Computed values

| crystal | space group | theory | volume [Å³ per atom] |
|---|---|---|---|
| Ba3Hf3As5P | Cm | DFT (r2SCAN) | 26.3 |
| FeRu2B3 | R32 | rVV10 | 9.7 |